Computed values

Al at the Σ13 (31$\bar{4}$0)[0001] symmetric tilt grain boundary in hcp Ru, one solute atom per 0.83 nm² by r2SCAN meta-GGA (remark: not checked against measurements; the host has moments that may be an artifact) → free surface segregation energy E$_{seg}$ (bulk Ru substitutional reference, as-cleaved solute site, exothermic negative) -1.13 eV